Computed values

At the r2SCAN level, ordered Ge₀.₈₇₅Si₀.₁₂₅O₂ in Fmmm shows a crystal density of 6.02 g/cm³, a formation energy with respect to competing phases of 29 meV/atom and an E_coh of 5.16 eV per atom.
According to r2SCAN, TaNi in P4/nmm has a crystal density of 13.96 g/cm³, a formation energy with respect to competing phases of 46 meV/atom, an E_coh of 6.55 eV per atom and a density of states at the Fermi energy of 0.52 per eV per atom.
According to r2SCAN, TiPd₃ in P6₃/mmc has a crystal density of 10.32 g/cm³, a formation energy with respect to competing phases of 14 meV/atom, an E_coh of 4.89 eV per atom and a density of states at the Fermi energy of 0.46 per eV per atom.
According to r2SCAN, GeSi₃₅C₃₆ in P3m1 has a crystal density of 3.31 g/cm³, a formation energy with respect to competing phases of 12 meV/atom and an E_coh of 6.41 eV per atom.
According to r2SCAN, RbHf2Ti3C4O2 in P-3m1 has a crystal density of 7.63 g/cm³, a formation energy with respect to competing phases of 59 meV/atom, an E_coh of 6.87 eV per atom and a density of states at the Fermi energy of 0.09 per eV per atom.
At the r2SCAN level, Zn₂AlSiPSe₄ in C222₁ shows a crystal density of 4.36 g/cm³, a formation energy with respect to competing phases of 21 meV/atom and an E_coh of 3.48 eV per atom.
At the r2SCAN level, GaZr₂CS₂ in P-3m1 shows a crystal density of 5.24 g/cm³, a formation energy with respect to competing phases of 135 meV/atom, an E_coh of 5.78 eV per atom and a density of states at the Fermi energy of 0.21 per eV per atom.
At the r2SCAN level, Lu₂Zr₃C₂O₄ in P-3m1 shows a crystal density of 8.33 g/cm³, a formation energy with respect to competing phases of 96 meV/atom, an E_coh of 7.31 eV per atom and a density of states at the Fermi energy of 0.13 per eV per atom.
According to r2SCAN, Hf₂CN in R-3m has a crystal density of 13.19 g/cm³, a formation energy with respect to competing phases of 9 meV/atom, an E_coh of 7.84 eV per atom and a density of states at the Fermi energy of 0.22 per eV per atom.
At the r2SCAN level, In₂GaO₄ in Fd-3m shows a crystal density of 6.65 g/cm³, a formation energy with respect to competing phases of 212 meV/atom, an E_coh of 4.35 eV per atom and a density of states at the Fermi energy of 0.19 per eV per atom.
At the r2SCAN level, Co3NiAl2Si4 in P3m1 shows a crystal density of 5.51 g/cm³, a formation energy with respect to competing phases of 31 meV/atom, an E_coh of 4.93 eV per atom and a density of states at the Fermi energy of 0.18 per eV per atom.
At the r2SCAN level, Na3ScV2O8 in Pnnm shows a crystal density of 3.17 g/cm³, a formation energy with respect to competing phases of 14 meV/atom and an E_coh of 5.53 eV per atom.
At the r2SCAN+rVV10 level, In2SeS in P3m1 shows a crystal density of 4.39 g/cm³, a formation energy with respect to competing phases of 158 meV/atom and an E_coh of 3.28 eV per atom.
At the r2SCAN level, Th₂U₂Hf₅P₁₀ in P-1 shows a crystal density of 8.70 g/cm³, a formation energy with respect to competing phases of 64 meV/atom, an E_coh of 6.05 eV per atom and a density of states at the Fermi energy of 0.39 per eV per atom.
At the r2SCAN level, Ru₂TaSi in Fm-3m shows a crystal density of 12.00 g/cm³, a formation energy with respect to competing phases of 76 meV/atom, an E_coh of 6.81 eV per atom and a density of states at the Fermi energy of 0.51 per eV per atom.
According to r2SCAN, Hf₂WC₃ in Immm has a crystal density of 13.75 g/cm³, a formation energy with respect to competing phases of 102 meV/atom, an E_coh of 7.94 eV per atom and a density of states at the Fermi energy of 0.28 per eV per atom.